Simulation summary

According to DFT-HSE06, RhNaRb$_2$F$_6$ (Fm$\bar{3}$m) has a calculated E$_g$ (direct) of 4.52 eV. According to r2SCAN+U, Cr$_4$La$_4$O$_{11}$ (Pm) has an E$_{form}$ of -3.07 eV atom⁻¹.